Calculated properties

When a (010)-oriented film of CoCuSi₂ (about 11 Å thick (on the ordered crystal's own axes), with Li for the outermost Cu) is calculated with DFT (r2SCAN), the E_vac − EF is 2.41 eV.

We ran DFT-PBEsol on the neutral point defect V(Mn) in Mn₂Co₄GaSi (R3̄m) (32-atom cell) and found that its mean density of states in a window of roughly ±0.4 eV centred on EF is 0.618 states/eV per atom, its spin polarisation near the Fermi level is 52.35 %, its total spin moment ms of the cell is 29.45 Bohr magnetons and its maximum spin magnetic moment on a single atom is 2.587 Bohr magnetons.

When the MoOs (112̄0) surface (P6̄m2) (5.5 Å film) is calculated with DFT-PBEsol, the E_surf is 3.29 J/m2.

We ran DFT-PBEsol on the CoAgSb₂ (101̄0) surface (P3̄m1) (10.4 Å film) and found that its mean density of states in a window of roughly ±0.2 eV centred on EF is 0.623 states/eV per atom.